Task: estimate the r²SCAN+rVV10 result for one cesium atom on free-standing monolayer 1H-WSe₂ with a vacancy of one tungsten and three of its selenium neighbours (cut from the upper face) (remark: this method missed its lab check).
Answer: E_sheet + E_free atom − E_sheet+atom at the most stable site 2.93 eV, energy relative to bulk Cs at its deepest site -2.16 eV and ΔE at the most stable site, relative to an adatom on the defect-free sheet -1.47 eV